Simulation summary

The point defect Pd_Cr^0 in CrPd9Cu2 (P4/mmm) (48-atom cell, chemical potentials of the pure elements) was studied in BEEF-vdW (remark: not the ground state; doubtful: it includes the strain energy of another functional's geometry), where its defect formation energy equals 0.38 eV.

Within DFT-PBEsol, the point defect Na_Ta^0 (site 2 of 2) in NaSr2Ta3O9 (P-3m1) (30-atom cell, chemical potentials of the pure elements) (remark: doubtful) is found to have a defect formation energy of 0.97 eV.

Within DFT-r2SCAN, the point defect V_S^0 (site 2 of 2) in La5AgS8 (I-4) (28-atom cell, chemical potentials of the pure elements) is found to have a defect formation energy of 3.56 eV.

The point defect C_i^0 in NbTi5Si6 (Immm) (24-atom cell, chemical potentials of the pure elements) was studied in DFT-PBEsol, where its defect formation energy equals 1.76 eV.

Within WC, a neutral H interstitial in willemite-II Si3N4 (I-43d) (28-atom cell, N-rich) (remark: doubtful: it includes the strain energy of another functional's geometry) is found to have a defect formation energy of 3.02 eV.

Within rev-vdW-DF2, the point defect V_Mg^0 (site 3 of 3) in Sr2Mg4SnGe3 (P-4m2) (30-atom cell, chemical potentials of the pure elements) (remark: doubtful: it includes the strain energy of another functional's geometry) is found to have a defect formation energy of 0.35 eV.

Within SCAN+rVV10, the point defect Sr_Pt^0 (4-fold site) in Sr2Pt4Si3 (C2) (36-atom cell, chemical potentials of the pure elements) (remark: doubtful: it includes the strain energy of another functional's geometry) is found to have a defect formation energy of 2.12 eV.

The point defect V_Br^0 (site 1 of 2) in InTaOBr4 (P1) (28-atom cell, chemical potentials of the pure elements) was studied in DFT-HSE06 (remark: doubtful: it includes the strain energy of another functional's geometry), where its defect formation energy equals 2.39 eV.